Task: estimate the r2SCAN+rVV10 result for ordered Nb2Se0.5S0.5 (P4mm, tetragonal).
Answer: shear modulus 56 GPa and Young's modulus 139 GPa